{"compound": "rhombohedral ZnSiN₂", "space_group": "#160", "system": "biaxially strained by -1.5% in the (10-10) plane", "method": "rev-vdW-DF2", "energy relative to the unstrained cell [meV/atom]": 5.386, "mean in-plane stress, positive in tension [GPa]": -5.452}
{"compound": "AuIrS2", "space_group": "R-3m", "system": "+2% uniaxial strain along [0001], other dimensions held", "method": "r2SCAN-L", "energy relative to the unstrained cell [meV/atom]": 6.395, "uniaxial stress, positive in tension [GPa]": 5.540}
{"compound": "rhombohedral NaYIn₂Br₆", "space_group": "#146", "system": "sheared by +1.8% between the [0001] and [11-20] axes", "method": "PBEsol", "energy relative to the unstrained cell [meV/atom]": 0.213, "shear stress [GPa]": 0.113}
{"compound": "orthorhombic Sr₂Mg₂PdPtSi₄", "space_group": "#21", "system": "+2.25% (100) biaxial strain, out-of-plane dimension fixed", "method": "PET-OMat-S (machine-learned potential)", "energy relative to the unstrained cell [meV/atom]": 11.02, "mean in-plane stress, positive in tension [GPa]": 3.799}
{"compound": "4H-SnS2", "space_group": "P63mc", "system": "-1.2% uniaxial strain along [11-20]", "method": "PET-OMat-S+D3(BJ) (machine-learned potential)", "energy relative to the unstrained cell [meV/atom]": 1.248, "uniaxial stress, positive in tension [GPa]": -1.477}
{"compound": "ZnInAsSe", "space_group": "R3m", "system": "+1% biaxial strain in the (0001) plane", "method": "TM", "energy relative to the unstrained cell [meV/atom]": 1.374, "mean in-plane stress, positive in tension [GPa]": 1.040}
{"compound": "InGa4PAs4", "space_group": "R3m", "system": "+0.75% biaxial strain in the (0001) plane", "method": "GFN1-xTB (tight binding)", "energy relative to the unstrained cell [meV/atom]": 0.975, "mean in-plane stress, positive in tension [GPa]": 0.853}
{"compound": "cubic GaNbO₄", "space_group": "#216", "system": "uniaxially strained by +0.75% along [110]", "method": "r2SCAN", "energy relative to the unstrained cell [meV/atom]": 0.236, "uniaxial stress, positive in tension [GPa]": 0.405}
{"compound": "monoclinic Zr₈AgAuIn₂", "space_group": "#12", "system": "biaxially strained by +1% in the (001) plane", "method": "r2SCAN", "remark": "doubtful", "energy relative to the unstrained cell [meV/atom]": 1.580}
{"compound": "MgCd3S4", "space_group": "R3m", "system": "-3% biaxial strain in the (10-10) plane", "method": "PET-OMAD-S (machine-learned potential)", "energy relative to the unstrained cell [meV/atom]": 10.31, "mean in-plane stress, positive in tension [GPa]": -2.305}
{"compound": "chalcopyrite CuInTe₂", "system": "uniaxially strained by -1% along [100]", "method": "PBEsol", "energy relative to the unstrained cell [meV/atom]": 0.328, "uniaxial stress, positive in tension [GPa]": -0.347}
{"compound": "orthorhombic ordered Ga₀.₄Al₀.₆P₀.₈As₀.₂", "space_group": "#44", "system": "biaxially strained by -2.4% in the (010) plane", "method": "LDA", "energy relative to the unstrained cell [meV/atom]": 13.59, "mean in-plane stress, positive in tension [GPa]": -4.446}
{"compound": "orthorhombic Rb₂TeS₂", "space_group": "#36", "system": "biaxially strained by +2% in the (001) plane", "method": "r2SCAN", "energy relative to the unstrained cell [meV/atom]": 3.189, "mean in-plane stress, positive in tension [GPa]": 0.746}
{"compound": "VMnGa", "space_group": "I4mm", "system": "+1.5% uniaxial strain along [001]", "method": "PET-OMat-S (machine-learned potential)", "energy relative to the unstrained cell [meV/atom]": 1.104, "uniaxial stress, positive in tension [GPa]": 1.870}
{"compound": "InGaS2", "space_group": "R3m", "system": "-3% biaxial strain in the (0001) plane", "method": "rev-vdW-DF2", "energy relative to the unstrained cell [meV/atom]": 15.35, "mean in-plane stress, positive in tension [GPa]": -3.566}
{"compound": "cubic Cu₂O", "space_group": "#224", "system": "sheared by +4.5% between the [110] and [001] axes", "method": "rigid-ion Morse (force field)", "energy relative to the unstrained cell [meV/atom]": 1.640, "shear stress [GPa]": 0.916}